Simulation summary

formula & space group & system & functional & result \\
\hline
Ag$_2$GaAlS$_4$ & I$\bar{4}$ & - & PET-OMAD-S (machine-learned potential) & single-crystal elastic constant C44 22.13 GPa; frequency of the highest optical mode at Γ in the computed cell 420.5 cm^-1 \\
HfZrW$_2$N$_4$ & P$\bar{3}$m1 & periodic 1/1 multilayer & SevenNet-0 (machine-learned potential) & single-crystal elastic constant C44 70.31 GPa; ν (Hill average) 0.382; longitudinal wave velocity of the polycrystalline aggregate 6.229 km/s; polycrystalline shear wave velocity 2.723 km/s; θ$_D$^el 413.9 K \\